Computed values

According to TM, the neutral point defect V(N) in TaNbCN (space group P6₃mc, hexagonal) (simulation box of 32 atoms) has a density of states within about 0.4 eV of the Fermi level of 0.313 states/eV per atom.
At the PBEsol level, a neutral Ru vacancy (next to 8 Al, 1 Ni and 5 Ru) in Ru2NiCuAl2 (space group P4mm) (24-atom cell) shows a density of states within about 0.4 eV of the Fermi level of 0.861 states/eV per atom.
According to TM, 6R-TaS₂ has a density of states within about 0.4 eV of the Fermi level of 0.519 states/eV per atom.
At the PBEsol level, the point defect Co(Cu) in Nb₄Cu₃ (space group Cmmm, orthorhombic) (substituted fraction x = 1/12) shows a density of states within about 0.4 eV of the Fermi level of 0.909 states/eV per atom.
According to HSE06, Fe₃Co₂Ni₇ (space group Pm, monoclinic) has a density of states within about 0.4 eV of the Fermi level of 0.197 states/eV per atom, a spin polarisation near the Fermi level of -3.09 % and a largest spin moment on one atom of 3.391 μB.
At the r2SCAN level, the point defect Bi(Sn) in PtPd₉Sn₂ (space group P4/mmm, tetragonal) (substituted fraction x = 1/4) shows a density of states within about 0.4 eV of the Fermi level of 0.863 states/eV per atom.
At the HSE06 level, the neutral point defect Ta(Co) in Ti₂Ta₂Co (space group I4/mmm, tetragonal) (simulation box of 25 atoms) shows a density of states within about 0.4 eV of the Fermi level of 0.834 states/eV per atom, a spin polarisation near the Fermi level of -9.02 % and a largest spin moment on one atom of 1.602 μB.
According to AM05, Hf₂S (space group P3̄m1, trigonal) has a density of states within about 0.4 eV of the Fermi level of 0.314 states/eV per atom.
According to HSEsol, the neutral point defect V(Zn) (site 2 of 4) in YPd₄Zn₈ (space group C2/m, monoclinic) (simulation box of 26 atoms) has a density of states within about 0.4 eV of the Fermi level of 0.366 states/eV per atom.
According to r²SCAN+SOC, Nb9Pd26Au (space group I4/mmm) has a density of states within about 0.4 eV of the Fermi level of 0.482 states/eV per atom.
At the PBEsol level, Ag substituting for Ir in Ca3Ir4Si4 (space group I-42m) (1 in 12) shows a density of states within about 0.4 eV of the Fermi level of 0.328 states/eV per atom.
At the GAM level, a neutral Ag-on-Sc antisite in ScPdAuAg (space group I-4m2) (32-atom cell) shows a density of states within about 0.4 eV of the Fermi level of 0.453 states/eV per atom.